crystal, system, theory, remark, "segregation energy of beryllium relative to the middle of the film, negative if favourable [eV per Be]"
vacuum-separated HfO2 (001) slab containing 6 cation planes and constructed from the non-centrosymmetric orthorhombic structure (space group Pca2_1), "polar axis c, 1×2 cell, with 2 × (OH⁻ added on the positive face and H⁺ added on the negative face), doped with 1 Be for Hf and 1 O vacancy per 52 Å² cell, dopants in the outermost cation layer at the polarization's negative face", one-shot HSE06 on r2SCAN+rVV10 orbitals and geometries, the same calculation in r2SCAN+rVV10 missed its lab check; includes a lasting rearrangement of the host; includes a rearrangement of a face with the dopants in the middle, -1.271
freestanding (001)-oriented monoclinic ZrO2 (P21/c) thin film with a thickness of 6 cation layers, "2×1 cell, bare, doped with 1 Be for Zr and 1 O vacancy per 54 Å² cell, dopants in the outermost cation layer", r2SCAN on r2SCAN+rVV10 geometries, the same calculation in r2SCAN+rVV10 missed its lab check; the doped film is only metastable with the dopants in the middle, -1.786